* red lead (Pb3O4), Tl-on-Pb substitution (TlPb) (3-fold site), 1/12 substitution: HSE06 substitution energy E_sub 1.89 eV
* tetragonal MgLa2InN (space group No. 123), Cd-on-Mg substitution (CdMg), 1/6 substitution: r2SCAN substitution energy E_sub 0.54 eV